m-hafnium(IV) oxide, Sn-Nb pair (Sn_{Hf}–Nb_{Hf}), charge -2, spin 1/2, about C1 symmetry, nucleus: Hf with 7 O at 2.04 to 2.25 Å, 3.54 Å from the atom with the most spin by HSE06 hybrid DFT (remark: hardly checked against measurements for such a metal; the isotropic part lacks core polarization) -> principal ¹⁷⁷Hf hyperfine value (smallest in size) 5.73 MHz, principal ¹⁷⁷Hf hyperfine value (middle in size) 6.19 MHz, principal ¹⁷⁷Hf hyperfine value (largest in size) 6.86 MHz